compound & symmetry & case & functional & mean abs. μ$_{spin}$ in Gd spheres (excl. Ho 4f moments) [Bohr magnetons] \\
\hline
Gd$_{0.25}$Ho$_{0.75}$TaO$_{4}$ & P2/c & substitutionally disordered alloy & r2SCAN & 6.87 \\